When Cd5HgTe6 (C2/m) (pressure: 4 GPa) is calculated with revPBE, the computed electronic band gap is 0.00 eV.